Simulation summary

hexagonal Pd3Au3Ag (P63/m) by DFT-PBEsol (remark: doubtful: the average over energy may be far from the value at the Fermi level itself, and can even change the other way) -> density of states N(E) averaged over approximately EF ± 0.4 eV 0.780 states/eV per atom
monoclinic Zr2Sn3Se10 (C2/m), neutral zirconium interstitial, 30-atom cell, chemical potentials of the pure elements by HSE06+D3(BJ) (remark: doubtful: it includes the strain energy of another functional's geometry) -> E_f -2.75 eV
orthorhombic Ca2Ni2GaC (Immm) by DFT-PBEsol -> average volume per atom 17.5 Å^3/atom
Mg3Y3PdGa2 (P31m), neutral Ga-on-Mg antisite, 27-atom cell, from the pure elements by DFT-PBEsol -> E_f -0.72 eV
α-ZrI2 (P21/m), sheet, 1 layer by DFT-r2SCAN -> CBM depth below vacuum 3.75 eV
orthorhombic zinc telluride (ZnTe) (C222) by HSE12 -> onset of the high-absorption region (α ≥ 10/μm) 2.958 eV, reflectance R at λ = 589 nm 30.61 %, real part of the complex refractive index at 589 nm 3.474, optical extinction coefficient at a wavelength of 589 nm 0.105, real part of the complex refractive index at 193 nm 1.507, optical extinction coefficient at a wavelength of 193 nm 2.465; vs measured: ZnTe (zincblende, F-43m): refractive index 3.06 (single crystal, at 589 nm, 298 K)
monoclinic YSc2InN4 (C2/m) by rev-vdW-DF2 -> calculated maximum bandgap in the neighbourhood of the Fermi energy 0.752 eV, calculated energy gap between occupied and unoccupied states 0.752 eV
tetragonal Sr2Al7Si (P-4m2) by DFT-HSE06 -> density of states N(E) averaged over approximately EF ± 0.4 eV 0.241 states/eV per atom
Y2Se2Te (Immm), P substituting for Te, 1 in 7 by r²SCAN+D3(BJ)-ATM -> net magnetic moment of the simulation cell (spin only) 1 μB, maximum local spin moment 0.624 μB
tetragonal Cs4PtO4 (I4/m) by SevenNet-l3i5 (machine-learned potential) -> formation energy from the elements -1.05 eV per atom
In3Ga2AlP4Sb2 (Cm) by AM05 -> calculated electronic band gap 0.00 eV
CuAl2-type iron digermanide, sodium at the germanium position, site fraction 1/16 by DFT-PBEsol -> energy of substitution 1.22 eV
MgSb4Te7 (P-3m1), neutral Mg vacancy, 48-atom cell, from the pure elements by DFT-r2SCAN (remark: doubtful: it includes the strain energy of another functional's geometry) -> E_f 2.19 eV
rhombohedral MnNiSTe (R3m), atomically thin sheet, layer count 3 by r²SCAN+rVV10 (remark: doubtful) -> magnetic moment per atom 0.89 Bohr magnetons per atom
orthorhombic ordered Sc0.625In0.375N (Amm2) by r²SCAN0 -> calculated maximum bandgap in the neighbourhood of the Fermi energy 3.225 eV, calculated energy gap between occupied and unoccupied states 3.225 eV
cubic TiW2Mn (F-43m) by rMS-RPBEl (remark: doubtful: it includes the strain energy of another functional's geometry) -> formation energy from the elements -0.05 eV per atom
cubic perovskite strontium metasilicate by r²SCANh -> calculated maximum bandgap in the neighbourhood of the Fermi energy 4.822 eV, calculated energy gap between occupied and unoccupied states 4.822 eV
triclinic potassium plumbite (K2PbO2) (P-1), fluorine at the oxygen position (site 1 of 4), site fraction 1/16 by DFT-PBEsol (remark: doubtful: the result may have an error that comes from the set-up or the analysis) -> maximum local spin moment 0.071 μB
Rb2Be8As5P (P2/m) by DFT-r2SCAN -> harmonic mean of the directional hole effective masses 0.335 m0, mixing enthalpy with respect to R-3m RbBe4P3 and R-3m RbBe4As3 5.537 meV atom⁻¹
Hg3Zn2Te5 (Imm2), (100) surface, 4.5 Å film by optB88-vdW -> ionization energy 5.26 eV
tetragonal Ca2NbPt3Ge4 (P-4m2), neutral germanium vacancy (site 1 of 3), calculated in a cell of 30 atoms by HLE17 -> density of states N(E) averaged over approximately EF ± 0.4 eV 0.499 states/eV per atom
rhombohedral YMn2Si(11-20) slab (R3m), 7.7 Å thick layer by DFT-PBEsol (remark: doubtful) -> density of states N(E) averaged over approximately EF ± 0.2 eV 0.861 states/eV per atom, spin polarisation in the vicinity of the Fermi level 3.46 %, maximum local spin moment 2.020 μB
monoclinic Ta3Nb3Ga2N2 (Cm) by DFT-r2SCAN -> transverse sound velocity vt of the polycrystalline aggregate 3.024 km/s, ΘD (elastic) 413.6 K
triclinic Li4WO5 (P-1), lead at the lithium position (site 2 of 5), site fraction 1/16 by AM05 (remark: doubtful) -> net magnetic moment of the simulation cell (spin only) 0.498 μB, maximum local spin moment 0.097 μB